Computed values

## Ni4MgGe in P-6m2, at a pressure of 10 GPa
PET-MAD-S 1.6 (machine-learned potential) results
V/N: 11 A^3/atom

## CuAu-ordered InGaSb2 in P-4m2
r2SCAN+D4 results
V/N: 32 A^3/atom